First-principles data

Formula	Symmetry	System	Method	Remark	Electron spin dipole-dipole part of the fine-structure parameter D [MHz]	Unsigned ZFS E value (electron spin dipolar term only) [MHz]
diamond cubic Si	-	hydrogen–vacancy complex (Hᵢ–V_{Si}), defect charge -1, total spin 1, approximate point group C3v	PBEsol on HSE06 geometries	such values missed their lab check; the ground state is unsure; not corrected for spin contamination	575	0.00
4H-SiC	P63mc	vacancy of C next to a vacancy of Si, 4H polytype, charge 0, spin 1, on the hexagonal site of Si and the quasi-cubic site of C, about Cs symmetry	r2SCAN on HSE06 geometries	such values missed their lab check; the ground state is unsure; not corrected for spin contamination; values under 150 MHz may be the supercell's	1954	77